* InGaZnO4 (space group P2/m, monoclinic), substitutional Al on the Ga site neighboring an O vacancy, ordered cation arrangement, at the O site with 2 Ga and 2 Zn nearest neighbours, mean distance 1.99 Å, net magnetization 1 μB in charge state +1 and 0 μB in charge state 0, metastable structure in charge state +1: DD-r²SCAN (remark: one charge is never the lowest (negative U); the pair isn't bound at some charges; from an extrapolated curve; such barriers missed their lab check, and real ones can be far lower) classical capture barrier from the configuration-coordinate curves (electron capture at charge +1) 0.00 eV
* densified amorphous SiO2, one triplet O2 molecule, at one cell's bottleneck, in a ring of 10 Si and 10 O atoms, centred 1.98 Å from the nearest atom of the undisturbed glass, closest contact O to O 2.37 Å: r²SCAN+rVV10 (remark: the glass is a bond-switching model; the search can miss sites where the gas takes an electron or reacts) length of the hop over the barrier 5.2 Å, largest net move of an atom of the glass in the hop over the barrier 0.2 Å, barrier of that single hop from its shallower side (at coarser settings) 1.04 eV, barrier of that single hop from its deeper side (at coarser settings) 1.62 eV